crystal & space group & case & method & remark & result \\
\hline
monoclinic hafnium dioxide & P21/c, No. 14 & complex of a S-for-O substitution and a Mg-for-Hf substitution, charge -1, spin 1/2, on the O site with 3 Hf at a mean 2.08 Å, about C1 symmetry, nucleus: O with 2 Hf at 2.05 Å, 1 Mg at 2.21 Å and 1 S at 2.31 Å, 2.31 Å from the atom with the most spin & DFT-HSE06 & this charge is never the stable one & ¹⁷O isotropic hyperfine coupling constant -76.4 MHz; A_dip(¹⁷O) (A∥ = A_iso + 2A_dip) -55.7 MHz; CQ(¹⁷O) -4.88 MHz; ηQ 0.52; spin density integrated over the atom's Voronoi cell 0.337 electrons; s-projected spin magnetization within the atom's PAW sphere 0.011 electrons \\
α-aluminium oxide & R-3c, No. 167 & complex of a Ge-for-Al substitution and a F-for-O substitution, charge -1, spin 1/2, about C1 symmetry, nucleus: O with 4 Al at 1.87 to 1.99 Å, 2.86 Å from the atom with the most spin & r²SCAN on HSE06 geometries & this charge is never the stable one; in a test radical the isotropic part was over 25% off the all-electron value & ¹⁷O isotropic hyperfine coupling constant -44.8 MHz; A_dip(¹⁷O) (A∥ = A_iso + 2A_dip) -4.42 MHz \\